Simulation summary

Compound & Symmetry & Case & Theory & Remark & Result \\
\hline
At5Cs2Li3 & C2/m, #12 & Mn_Li (6-fold site), 1 in 9 & r²SCAN & - & cell spin magnetic moment 6 μ_B; maximum site-projected spin moment 5.388 μ_B \\
O6Si2Zr & C2/c, #15 & As_O (site 3 of 3), 1 in 24 & r²SCAN & - & cell spin magnetic moment 1 μ_B; maximum site-projected spin moment 0.389 μ_B \\
MoBr3 & Pmmn & neutral Cu interstitial, 32-atom cell & rVV10 & doubtful & cell spin magnetic moment 0.001 μ_B; maximum site-projected spin moment 1.798 μ_B \\
aluminate sodalite Al6Cd4O12Te & - & neutral V_Cd, 46-atom cell & r²SCAN & doubtful & cell spin magnetic moment 0.000 μ_B \\
chalcopyrite magnesium silicon arsenide & - & Mn_Si, 1 in 8 & r²SCAN+rVV10 & - & cell spin magnetic moment 3 μ_B; maximum site-projected spin moment 3.575 μ_B \\
MgH4O2I2 & C2/m & Se substituting for I, 1 in 6 & r²SCAN & - & cell spin magnetic moment 1 μ_B; maximum site-projected spin moment 0.638 μ_B \\
Co3CrMg2S8 & R-3m, #166 & Zn_Co, 1 in 6 & r²SCAN & not the ground state; doubtful: the moment doesn't fit the electron count, so bands are partly filled on this k-mesh & cell spin magnetic moment 5.222 μ_B; maximum site-projected spin moment 2.787 μ_B \\
Cr5CsSe8 & C2/m, #12 & neutral V_Cr (site 3 of 3), 28-atom cell & optPBE-vdW & - & cell spin magnetic moment 24 μ_B; maximum site-projected spin moment 2.923 μ_B \\
rock-salt magnesium selenide & Fm-3m, #225 & Ni_Mg, 1 in 27 & r²SCAN & - & cell spin magnetic moment 2 μ_B; maximum site-projected spin moment 1.452 μ_B \\
rhombohedral beta-CCuNS & - & B_C, 1 in 13 & HSE & doubtful & cell spin magnetic moment 1 μ_B \\
F6NaRb2Ti & Fm-3m, #225 & O_F, 1 in 24 & r²SCAN & - & cell spin magnetic moment 2.999 μ_B; maximum site-projected spin moment 0.768 μ_B \\
CaAl2O4 & P21/m & Mo substituting for Ca, 1 in 4 & r²SCAN & - & cell spin magnetic moment 4 μ_B; maximum site-projected spin moment 2.426 μ_B \\
Na2O6TeTi & R3, #146 & F_O (site 2 of 2), 1 in 18 & r²SCAN+D3(BJ) & - & cell spin magnetic moment 1 μ_B; maximum site-projected spin moment 0.160 μ_B \\
Ge2MnOS6Sr2 & P-421m, #113 & P_O, 1 in 4 & r²SCAN & not the ground state; doubtful & cell spin magnetic moment 19 μ_B \\
AlN2Sc & P2/m, #10 & neutral V_Sc (site 1 of 2), 24-atom cell & DFT-LDA & doubtful: the moment doesn't fit the electron count, so bands are partly filled on this k-mesh & cell spin magnetic moment 2.129 μ_B; maximum site-projected spin moment 0.376 μ_B \\
MgCo2V2O8 & C2/m & Sn substituting for V, 1 in 4 & r²SCAN & - & cell spin magnetic moment 13 μ_B; maximum site-projected spin moment 2.801 μ_B \\